DFT results

compound  space group  system  theory  remark  surface energy [J/m2]
Sc1 Y2 Zn1 (110)  P4mm, tetragonal  12.1 Å film  r²SCAN-L  doubtful: it includes the strain energy of another functional's geometry  1.05